DFT results

When the monoclinic Na6Bi2O(1 1 -1) surface (space group C2/m) is calculated with r2SCAN+rVV10, the E_surf is 0.39 J m-2.
When the tetragonal Sc4ZrN5(0 0 1) surface (space group I4/m) is calculated with r2SCAN+rVV10, the E_surf is 1.68 J m-2.
When the orthorhombic HoErB8(3 1 1) surface (space group Cmmm) is calculated with r2SCAN+rVV10, the E_surf is 2.38 J m-2.
We ran DFT-r2SCAN on the (130) surface of Ti3BO (space group Cmcm) and found that its E_surf is 2.04 J m-2.
When the (12-32) surface of Pd8BrF15 (space group R3) is calculated with DFT-r2SCAN (remark: may be polar), the E_surf is 0.58 J m-2.
When the trigonal TlPt2Se3(0001) surface (space group P-3m1) is calculated with r2SCAN+rVV10, the E_surf is 0.24 J m-2.
When the monoclinic K19BaO(CN2)8F3(0 1 0) surface (space group Cm) is calculated with r2SCAN+rVV10 (remark: may be polar), the E_surf is 0.43 J m-2.
When the tetragonal BaSrScGaSnO3(1 0 0) surface (space group P4/nmm) is calculated with DFT-PBEsol, the E_surf is 0.73 J m-2.